First-principles data

The reaction MoF6 → MoF5* + F* on bare amorphous Al2O3 (1.11 nm² cell, gas at 10 Pa) was studied in transition-state theory on rev-vdW-DF2//r2SCAN+rVV10 (remark: this method missed its lab check on sticking probabilities; a higher saddle may lie on the way; one patch of a glass that a learned potential made; the adsorbed molecule has a nearly broken bond), where its log10 of the rate constant of the reaction from the adsorbed state in s⁻¹ (250 °C) equals 12.4. The reaction HfCp(NMe2)3 → Hf(C5H5)(NMe2)2* + NMe2* (HfCp(NMe2)3 = (cyclopentadienyl)tris(dimethylamido)hafnium) at a full inhibitor layer of HCOOH (bound by HCOOH → CHO2* + ½ H2; 7.4 per nm²), less one molecule per cell, on bare W(110) (1.48 nm² cell, gas at 10 Pa) was studied in transition-state theory on optB88-vdW//r2SCAN+rVV10 (remark: not checked against measurements; from a constrained structure, not a true saddle; the inhibitors move aside, over an unknown barrier; with estimated vibrations), where its log10 of the rate constant of the reaction from the adsorbed state in s⁻¹ (250 °C) equals -28.0. Within transition-state theory on HSE06-D3(BJ)//r2SCAN+rVV10, the reaction O-H* + Ru(EtCp)2 → O-Ru(EtCp)* + EtCpH (Ru(EtCp)2 = bis(ethylcyclopentadienyl)ruthenium) at a full inhibitor layer of 3-hexyne (bound by hexyne + H* → C6H11*; 2.7 per nm²) on amorphous TiO2 with 4.1 OH per nm² (1.46 nm² cell, gas at 10 Pa) (remark: not checked against measurements; an unconfirmed saddle; one patch of a glass that a learned potential made; with estimated vibrations) is found to have a log10 of the rate constant of the reaction from the adsorbed state in s⁻¹ (250 °C) of -21.8. The reaction [C4H4S]* + Ru(tmm)(CO)3 → [C4H4S]Ru(tmm)(CO)2* + CO (Ru(tmm)(CO)3 = tricarbonyl(trimethylenemethane)ruthenium) at a full inhibitor layer of thiophene (bound by thiophene → C4H4S*; 2.5 per nm²) on pristine Ru(0001) (in-plane cell area 1.57 nm², pressure of the gas 10 Pa) was studied in transition-state theory on optB88-vdW//r2SCAN+rVV10 (remark: not checked against measurements; an unconfirmed saddle; with estimated vibrations), where its log10 of the rate constant of the reaction from the adsorbed state in s⁻¹ (250 °C) equals 5.4. Within transition-state theory on rev-vdW-DF2//r2SCAN+rVV10, the reaction [C4H7O]* + Ru(EtCp)2 → EtCp* + [C4H7O]Ru(EtCp)* (Ru(EtCp)2 = bis(ethylcyclopentadienyl)ruthenium) at a full inhibitor layer of butanal (bound by butanal → C4H7O* + ½ H2; 5.9 per nm²) on pristine Mo(110) (in-plane cell area 1.54 nm², pressure of the gas 10 Pa) (remark: not checked against measurements; from a constrained structure, not a true saddle; with estimated vibrations) is found to have a log10 of the rate constant of the reaction from the adsorbed state in s⁻¹ (250 °C) of -68.4. The reaction O-[C3H9Si]* + SiH2I2 → O-SiH2I* + [C3H9Si]I at a full inhibitor layer of (dimethylamino)trimethylsilane (bound by SiMe3(NMe2) + H* → SiC3H9* + C2H7N; 0.7 per nm²) on amorphous SiO2 with a methylated surface, used as a model of SiOCH, having 2.8 Si-CH3 and 1.4 OH per square nanometer (in-plane cell area 1.45 nm², pressure of the gas 10 Pa) was studied in transition-state theory on ωB97M-V//r2SCAN+rVV10 (remark: not checked against measurements; one patch of a glass that a learned potential made; the slab may have a lower form; with estimated vibrations), where its log10 of the rate constant of the reaction from the adsorbed state in s⁻¹ (400 °C) equals -5.4. Within transition-state theory on rev-vdW-DF2//r2SCAN+rVV10, the reaction Ru(dmbd)(CO)3 → C9H9O3Ru* + H* (by C-H scission; Ru(dmbd)(CO)3 = tricarbonyl(2,3-dimethylbutadiene)ruthenium) on native cobalt oxide, modelled as wurtzite CoO(0001) with 5.7 bridging OH/nm² (in-plane cell area 1.40 nm², pressure of the gas 10 Pa) (remark: this method missed its lab check on sticking probabilities; a lower path may exist; this method nearly closes the oxide's gap; with estimated vibrations) is found to have a log10 of the rate constant of the reaction from the adsorbed state in s⁻¹ (250 °C) of 3.2. The reaction N-[C4H8O]* + Hf(MeCp)2Me(OMe) → N-Hf(MeCp)2(OMe)* + [C4H8O]Me* (Hf(MeCp)2Me(OMe) = methoxo(methyl)bis(methylcyclopentadienyl)hafnium) at a full inhibitor layer of butanal (bound by butanal → C4H8O*; 0.9 per nm²) on amorphous Si3N4 with 4.3 NH2 and 4.3 NH per 100 Å² of surface (in-plane cell area 1.16 nm², pressure of the gas 10 Pa) was studied in transition-state theory on HSE06-D3(BJ)//r2SCAN+rVV10 (remark: not checked against measurements; a structure isn't fully relaxed; from a constrained structure, not a true saddle; its edge-sharing tetrahedra may be unusually reactive; one patch of a glass that a learned potential made; the slab has a lower form; with estimated vibrations), where its log10 of the rate constant of the reaction from the adsorbed state in s⁻¹ (250 °C) equals -33.9. Within transition-state theory on optB88-vdW//r2SCAN+rVV10, the reaction [C2H3O2]* + HfCp2Cl2 → Cl* + [C2H3O2]Hf(C5H5)2Cl* (HfCp2Cl2 = dichlorobis(cyclopentadienyl)hafnium) at a full inhibitor layer of acetic acid (bound by AcOH + OH* → C2H3O2* + H2O; 6.7 per nm²), less one molecule per cell, on amorphous HfO2 with 6.7 OH per nm² (1.19 nm² cell, gas at 10 Pa) (remark: not checked against measurements; an unconfirmed saddle; one patch of a glass that a learned potential made; with estimated vibrations) is found to have a log10 of the rate constant of the reaction from the adsorbed state in s⁻¹ (250 °C) of 1.1. The reaction N-H* + AsH3 → N-AsH2* + H2 on amorphous Si2N2O with 1.7 NH2, 3.4 OH and 3.4 NH per nm² (1.18 nm² cell, gas at 10 Pa) was studied in transition-state theory on HSE06-D3(BJ)//r2SCAN+rVV10 (remark: r2SCAN+rVV10 missed its lab check on sticking probabilities; its edge-sharing tetrahedra may be unusually reactive; one patch of a glass that a learned potential made; the slab has a lower form; with estimated vibrations), where its log10 of the rate constant of the reaction from the adsorbed state in s⁻¹ (250 °C) equals -10.2. The reaction O-[C3H9Si]* + MoO2Cl2 → O-MoO2Cl* + [C3H9Si]Cl at a full inhibitor layer of (dimethylamino)trimethylsilane (bound by SiMe3(NMe2) + H* → SiC3H9* + C2H7N; 3.4 per nm²), less one molecule per cell, on a-InGaZnO4 slab with 6.9 surface OH per nm² (in-plane cell area 1.16 nm², pressure of the gas 10 Pa) was studied in transition-state theory on ωB97M-V//r2SCAN+rVV10 (remark: not checked against measurements; an unconfirmed saddle; one patch of a glass that a learned potential made; other bonds change too; the slab has a lower form; with estimated vibrations), where its log10 of the rate constant of the reaction from the adsorbed state in s⁻¹ (400 °C) equals -1.2. The reaction Hf(OtBu)4 → Hf(OtBu)3* + OtBu* (Hf(OtBu)4 = tetrakis(tert-butoxo)hafnium) at a full inhibitor layer of 3-hexyne (bound by hexyne → C6H9* + ½ H2; 2.7 per nm²), less one molecule per cell, on pristine Cu(111) (in-plane cell area 1.48 nm², pressure of the gas 10 Pa) was studied in transition-state theory on rev-vdW-DF2//r2SCAN+rVV10 (remark: not checked against measurements; the inhibitors move aside, over an unknown barrier; with estimated vibrations), where its log10 of the rate constant of the reaction from the adsorbed state in s⁻¹ (250 °C) equals -8.9. Within transition-state theory on rev-vdW-DF2//r2SCAN+rVV10, the reaction Si-H* + SiH3Me → Si-SiH2Me* + H2 (SiH3Me = methylsilane) on Si0.5Ge0.5(100)-(2×1), with one H on each dimer atom (1.22 nm² cell, gas at 10 Pa) (remark: this method missed its lab check on sticking probabilities; one random arrangement of the alloy; other bonds change too; with estimated vibrations) is found to have a log10 of the rate constant of the reaction from the adsorbed state in s⁻¹ (250 °C) of -7.3. Within transition-state theory on rev-vdW-DF2//r2SCAN+rVV10, the reaction Hacac → acac* + H* (by O-H scission; Hacac = acetylacetone (enol)) on hydroxylated monoclinic ZrO2(-111), with 4.5 bridging OH per nm² (1.33 nm² cell, gas at 10 Pa) (remark: this method missed its lab check on sticking probabilities; a lower path may exist) is found to have a log10 of the rate constant of the reaction from the adsorbed state in s⁻¹ (250 °C) of 12.0. The reaction [C5H13O2Si]* + Ru(tmm)(CO)3 → [C5H13O2Si]Ru(tmm)(CO)2* + CO (Ru(tmm)(CO)3 = tricarbonyl(trimethylenemethane)ruthenium) at a full inhibitor layer of trimethoxy(propyl)silane (bound by Si(nPr)(OMe)3 + H* → SiC5H13O2* + CH4O; 2.0 per nm²) on a-WO3 with 4.1 OH/nm² (W native oxide model) (in-plane cell area 1.46 nm², pressure of the gas 10 Pa) was studied in transition-state theory on HSE06-D3(BJ)//r2SCAN+rVV10 (remark: not checked against measurements; an unconfirmed saddle; one patch of a glass that a learned potential made; with estimated vibrations), where its log10 of the rate constant of the reaction from the adsorbed state in s⁻¹ (250 °C) equals -6.4. The reaction Mo(CO)5* + H2 → Mo(CO)4(H2)* + CO on amorphous Ta2O5 substrate (OH coverage 4.7 nm⁻²) on which Mo(CO)6 has reacted to give surface-bound Mo(CO)5 and free CO (in-plane cell area 1.27 nm², pressure of the gas 10 Pa) was studied in transition-state theory on rev-vdW-DF2//r2SCAN+rVV10 (remark: not checked against measurements; one patch of a glass that a learned potential made; the adsorbed and transition states count from slightly different forms of the surface; the ligand could probably leave far faster unaided; the reference surface relaxed to a lower form; the saddle may be that of another motion; the slab has a lower form), where its log10 of the rate constant of the reaction from the adsorbed state in s⁻¹ (250 °C) equals 3.1.